Simulation summary

crystal; system; method; remark; result
the gas-phase reaction TaF4(NEtMe) → TaHF4 + MeN=CHMe; -; CCSD(T)//PBE0-D3(BJ); "not checked against measurements; the saddle lies below the separated products"; Δ‡H at 298 K (one step) 168.0 kJ/mol
tetragonal P42/nmc Hf0.5Zr0.5O2; clamped to the polar phase's (111) plane at 0% biaxial strain, in its own lowest orientation, one quasi-random Hf16Zr16O64 cell; PBEsol; not checked against measurements; calculated energy gap 4.2 eV